{"compound": "Li3AgBe4P4", "space_group": "I4mm", "system": "neutral Be antisite on the P site (site 3 of 3), pure-element reservoirs, 24-atom supercell", "method": "PBEsol+D3", "remark": "doubtful: it includes the strain energy of another functional's geometry", "E_form [eV]": 2.83}
{"compound": "NbMoSe4", "space_group": "P-6m2", "system": "neutral Nb antisite on the Mo site, pure-element reservoirs, 24-atom supercell", "method": "SevenNet-l3i5 (machine-learned potential)", "remark": "doubtful: it includes the strain energy of another functional's geometry", "E_form [eV]": -0.42}
{"compound": "ReO3-type WO3", "system": "neutral W vacancy, tungsten-rich, 32 atoms/cell", "method": "PBEsol", "E_form [eV]": 18.81}
{"compound": "Hg2SSe", "space_group": "P-4m2", "system": "neutral Hg vacancy, pure-element reservoirs, 32-atom supercell", "method": "LDA", "remark": "doubtful: it includes the strain energy of another functional's geometry", "E_form [eV]": 2.73}
{"compound": "Hf3TiN4", "space_group": "Pm-3m", "system": "neutral Ti vacancy, pure-element reservoirs, 32-atom supercell", "method": "PBE", "remark": "doubtful", "E_form [eV]": 1.69}
{"compound": "Al13Os4", "space_group": "P-1", "system": "neutral Os antisite on the Al site (site 5 of 7), osmium-rich, 34 atoms/cell", "method": "PBE", "E_form [eV]": 0.71}
{"compound": "ZrPtSi", "space_group": "Pnma", "system": "neutral Zr vacancy, pure-element reservoirs, 24-atom supercell", "method": "PET-OMat-S+D3(BJ) (machine-learned potential)", "E_form [eV]": 4.21}
{"compound": "GeS2", "space_group": "P42/nmc", "system": "neutral O interstitial, sulfur-rich, 24 atoms/cell", "method": "PBE+D3(BJ)", "E_form [eV]": -0.30}
{"compound": "Cs2ClBr", "space_group": "P4/mmm", "system": "neutral Cl-on-Br antisite, 32-atom cell, from the pure elements", "method": "LDA", "remark": "doubtful: it includes the strain energy of another functional's geometry", "E_form [eV]": -0.01}
{"compound": "GaAl5N6", "space_group": "Cm", "system": "neutral N vacancy (site 6 of 6), pure-element reservoirs, 36-atom supercell", "method": "PBE", "E_form [eV]": 5.74}
{"compound": "Ta3NbC4", "space_group": "Cmmm", "system": "neutral Ta vacancy (site 1 of 2), pure-element reservoirs, 32-atom supercell", "method": "r²SCAN", "E_form [eV]": 3.97}
{"compound": "ZrTaAlC", "space_group": "P-3m1", "system": "neutral interstitial Al, pure-element reservoirs, 32-atom supercell", "method": "PBEsol", "remark": "doubtful: it includes the strain energy of another functional's geometry", "E_form [eV]": 0.38}
{"compound": "MnGa2Se4", "space_group": "I-42m", "system": "neutral H interstitial, pure-element reservoirs, 28-atom supercell", "method": "PBE", "E_form [eV]": 0.68}
{"compound": "HgZnS2", "space_group": "P3m1", "system": "neutral Hg antisite on the Zn site, pure-element reservoirs, 36-atom supercell", "method": "PBE", "E_form [eV]": 1.17}
{"compound": "NaAuF4", "space_group": "I4/mcm", "system": "neutral F vacancy, 24-atom cell, from the pure elements", "method": "PBEsol", "remark": "doubtful: it includes the strain energy of another functional's geometry", "E_form [eV]": 3.11}
{"compound": "InGa3Al2P6", "space_group": "Pmm2", "system": "neutral P vacancy (site 3 of 4), pure-element reservoirs, 24-atom supercell", "method": "PET-OMat-S (machine-learned potential)", "E_form [eV]": 3.39}
{"compound": "MgS", "space_group": "P3m1", "system": "neutral Mg vacancy (site 3 of 8), magnesium-rich, 64 atoms/cell", "method": "r²SCAN", "E_form [eV]": 6.37}
{"compound": "Hf2GaSb3", "space_group": "P-4m2", "system": "neutral Sb vacancy (8-fold site), 24-atom cell, from the pure elements", "method": "PBEsol", "E_form [eV]": 2.42}
{"compound": "SnSiC2", "space_group": "P3m1", "system": "neutral Sn vacancy (site 3 of 3), pure-element reservoirs, 36-atom supercell", "method": "PET-OMat-S (machine-learned potential)", "E_form [eV]": 5.26}
{"compound": "Nb6BC3", "space_group": "C2", "system": "neutral Nb vacancy (site 4 of 4), pure-element reservoirs, 30-atom supercell", "method": "optB88-vdW", "remark": "doubtful: it includes the strain energy of another functional's geometry", "E_form [eV]": 2.92}
{"compound": "In5AlN6", "space_group": "P3m1", "system": "neutral N vacancy (site 4 of 6), pure-element reservoirs, 36-atom supercell", "method": "PBE", "E_form [eV]": 1.92}
{"compound": "MgZn4O5", "space_group": "Cm", "system": "neutral Zn vacancy (site 3 of 4), pure-element reservoirs, 30-atom supercell", "method": "PBEsol", "E_form [eV]": 5.72}
{"compound": "InS", "space_group": "C2/m", "system": "neutral In vacancy, under +1% of biaxial strain in the (001) plane, 36-atom cell, In-rich", "method": "PBE+D3(BJ)", "E_form [eV]": 2.42}
{"compound": "CdZn5O6", "space_group": "R3", "system": "neutral O vacancy (site 1 of 4), pure-element reservoirs, 24-atom supercell", "method": "PBEsol", "E_form [eV]": 4.10}